Q: What does BLYP give for anti-NiAs-type CrH?
A: The magnetic moment per atom is 0.00 μB per atom.

Task: estimate the revPBE result for Pd2HfIn (Fm-3m).
Answer: magnetic moment per atom 0.00 μB per atom

Q: What does r²SCAN give for CsMnBr3 (P63/mmc) (remark: in its own antiferromagnetic order)?
A: The magnetic moment per atom is 0.00 μB per atom.

Q: What does LDA give for orthorhombic WTe2?
A: The magnetic moment per atom is 0.00 μB per atom.